compound & space group & theory & result \\
\hline
Bi$_{6}$LaCa & P4/mmm, no. 123 & DFT-r2SCAN & length of lattice vector a 4.999 angstrom; cell parameter along the c axis 9.960 angstrom \\
Al$_{4}$Co$_{8}$ScZr$_{3}$ & Pm$\bar{3}$m, no. 221 & DFT-r2SCAN & magnetization M 0.28 Bohr magnetons per atom \\